With PBEsol+DMFT, we obtain for FeB [Cmcm] (+2.4% biaxial strain in the (001) plane) a maximum long-time d-shell magnetic moment in the paramagnetic phase of 1.083 μ_B, a maximum short-time (τ = 0) d-shell moment of 1.980 μ_B and a quasiparticle mass enhancement of 2.936.
Calculations on ordered BaMnSn0.75Ge0.25 [I4mm] with PBEsol+DMFT (remark: not the ground state) yield a maximum long-time d-shell magnetic moment in the paramagnetic phase of 3.558 μ_B and a maximum short-time (τ = 0) d-shell moment of 3.685 μ_B.
Calculations on C15 HfNi2 [Fd-3m] with PBEsol+DMFT yield a maximum long-time d-shell magnetic moment in the paramagnetic phase of 0.033 μ_B, a maximum short-time (τ = 0) d-shell moment of 1.050 μ_B and a quasiparticle mass enhancement of 1.200.
Calculations on L12 Ni3Co with PBEsol+DMFT yield a maximum long-time d-shell magnetic moment in the paramagnetic phase of 1.412 μ_B, a maximum short-time (τ = 0) d-shell moment of 1.794 μ_B and a quasiparticle mass enhancement of 3.170.
With PBEsol+DMFT, we obtain for TiZr2Zn3 [P4/mmm] a maximum long-time d-shell magnetic moment in the paramagnetic phase of 0.167 μ_B, a maximum short-time (τ = 0) d-shell moment of 1.742 μ_B and a quasiparticle mass enhancement of 1.102.
With PBEsol+DMFT, we obtain for Ti4NbCo5 [P4/mmm] a maximum long-time d-shell magnetic moment in the paramagnetic phase of 0.437 μ_B, a maximum short-time (τ = 0) d-shell moment of 1.754 μ_B and a quasiparticle mass enhancement of 1.511.
Calculations on LaTaNbIr2 [F222] with PBEsol+DMFT yield a maximum long-time d-shell magnetic moment in the paramagnetic phase of 0.085 μ_B, a maximum short-time (τ = 0) d-shell moment of 1.718 μ_B and a quasiparticle mass enhancement of 1.024.
Calculations on RbCrS2 [R3m] (-1% biaxial strain in the (10-10) plane) with PBEsol+DMFT yield a maximum long-time d-shell magnetic moment in the paramagnetic phase of 3.146 μ_B and a maximum short-time (τ = 0) d-shell moment of 3.345 μ_B.
With PBEsol+DMFT, we obtain for TiCuZn [P4mm] a maximum long-time d-shell magnetic moment in the paramagnetic phase of 0.439 μ_B, a maximum short-time (τ = 0) d-shell moment of 1.746 μ_B and a quasiparticle mass enhancement of 1.341.
Calculations on MgFePt2 [P4/mmm] (+1% biaxial strain in the (001) plane) with PBEsol+DMFT yield a maximum long-time d-shell magnetic moment in the paramagnetic phase of 2.826 μ_B and a maximum short-time (τ = 0) d-shell moment of 2.971 μ_B.
Calculations on IrPd [R-3m] with PBEsol+DMFT yield a maximum long-time d-shell magnetic moment in the paramagnetic phase of 0.047 μ_B, a maximum short-time (τ = 0) d-shell moment of 0.776 μ_B and a quasiparticle mass enhancement of 1.035.
Calculations on Pt3Co [Pm-3m] with PBEsol+DMFT yield a maximum long-time d-shell magnetic moment in the paramagnetic phase of 1.752 μ_B and a maximum short-time (τ = 0) d-shell moment of 1.972 μ_B.
Calculations on Nb5Ta [C2/m] with PBEsol+DMFT yield a maximum long-time d-shell magnetic moment in the paramagnetic phase of 0.151 μ_B, a maximum short-time (τ = 0) d-shell moment of 1.744 μ_B and a quasiparticle mass enhancement of 1.100.
Calculations on Zr2Nb4C3 [P-3m1] with PBEsol+DMFT yield a maximum long-time d-shell magnetic moment in the paramagnetic phase of 0.104 μ_B, a maximum short-time (τ = 0) d-shell moment of 1.698 μ_B and a quasiparticle mass enhancement of 1.053.
Calculations on TaIrRhZn [I-4m2] (+1.5% uniaxial strain along [001]) with PBEsol+DMFT yield a maximum long-time d-shell magnetic moment in the paramagnetic phase of 0.052 μ_B, a maximum short-time (τ = 0) d-shell moment of 1.190 μ_B and a quasiparticle mass enhancement of 1.029.
With PBEsol+DMFT, we obtain for NaNiO2 [P21/c] a maximum long-time d-shell magnetic moment in the paramagnetic phase of 0.998 μ_B, a maximum short-time (τ = 0) d-shell moment of 1.369 μ_B and a quasiparticle mass enhancement of 3.802.